Computed values

| crystal | space group | case | functional | remark | result |
|---|---|---|---|---|---|
| Ga₄N₂PAs | Cm, no. 8 | - | r2SCAN-L | doubtful: it includes the strain energy of another functional's geometry | heat of formation -0.21 eV/atom |
| Sb₄SeTe₅ | R3m, no. 160 | phosphorus-on-selenium substitution, 1 out of 4 | DFT (LDA) | - | ΔE_sub 0.96 eV |
| PtAgCu₂ | P4/mmm, no. 123 | nickel-on-silver substitution, 1 out of 8 | DFT-r2SCAN | - | N(E) within ~0.4 eV of E_F 0.440 states/eV per atom |
| Sn2GeS2Se4 | P3m1 | Ga substituting for Sn (next to 3 S and 3 Se), 1 in 8 | HSE06+D3(BJ) | - | calculated largest gap near E_F 0.538 eV; calculated HOMO-LUMO gap 0.000 eV |
| WNi₆Ga | P4/mmm, no. 123 | aluminum-on-gallium substitution, 1 out of 4 | DFT-PBEsol | - | N(E) within ~0.4 eV of E_F 0.728 states/eV per atom |
| RhPt | - | (10-11) film, about 9 Å thick ({533} on the underlying cubic axes), with Ag for the outermost Pt | DFT-HSE06 | - | WF 4.58 eV |
| Ru2PtGa3 | - | (010) film, about 13 Å thick ({110} on the underlying cubic axes) | DFT-HSE06 | - | WF 4.71 eV |
| Mg₄ScZn₅(110) surface | P4/mmm, no. 123 | t_film = 4.6 Å | DFT-PBEsol | doubtful: the cells may differ in a second way, such as a distortion that only some of them made, so their differences needn't come from the stated change | WF 3.64 eV |